Computed values

r²SCAN run on ZnBe3Se4 [P-43m, cubic] finished: formation energy = -0.9 eV/atom